| Compound | Case | Theory | Remark | Segregation energy relative to a substitutional site in bulk Cu (negative = favorable segregation) [eV] |
|---|---|---|---|---|
| Cu (fcc) sigma-9 (114)[1-10] symmetric tilt boundary containing Al | X_Cu substitutional at the GB, distance to GB plane 1.0 Å, one X atom per 1.08 nm² | r2SCAN | this method missed its lab check | 0.00 |
| Ni segregant at the Ta-terminated Cu(111)/WC-type TaN(0001) coincidence interface | substituting for Cu 1.1 Å from the interface plane, one solute atom per 0.66 nm², matched at 4:3 surface cells, rotated by 30°, TaN strained by -0.6% and -0.6% | r2SCAN | not checked against measurements; an idealized interface, with no sites tried inside the TaN | -0.08 |